Simulation summary

unsupported (100) nanosheet comprising 6 cationic layers of orthorhombic Pca21-HfO2, polar along c, each face carrying 2 HF per 25 Å² surface cell / r2SCAN+rVV10 (remark: not checked against measurements) / surface stress component parallel to the 5.01 Å lattice vector (positive = tensile) 0.06 N/m / τ_⊥ (surface stress normal to the 5.01 Å cell edge, tension positive) -1.93 N/m / absolute shear surface stress along the 5.01 Å lattice vector 0.50 N/m